free-standing (010) slab of polar orthorhombic (Pca21) HfO$_2$ with 4 cation layers, unpassivated film, lattice optimized in the film plane, pre-relaxation areas, c is the polar axis by r2SCAN+rVV10 (remark: not checked against measurements; the k-mesh can miss a band edge) => electron affinity (from the bulk band edge, mean of both faces) 2.99 eV
t-ZrO$_2$ (101) slab in vacuum (P42/nmc, 5 cation layers), Miller indices referred to a 3.6 × 3.6 × 5.2 Å cell, clean surface by one-shot HSE06 on r2SCAN+rVV10 orbitals and geometries (remark: not checked against measurements; the k-mesh can miss a band edge) => electron affinity (from the bulk band edge, mean of both faces) 2.51 eV
free-standing (010) slab of polar orthorhombic (Pca21) Hf$_{0.5}$Zr$_{0.5}$O$_2$ with 6 cation layers, bare slab strained biaxially to -3%, with c as the polar axis and Hf planes alternating with Zr planes by HSE06 on r2SCAN+rVV10 geometries (remark: not checked against measurements; the k-mesh can miss a band edge) => electron affinity (from the bulk band edge, mean of both faces) 2.92 eV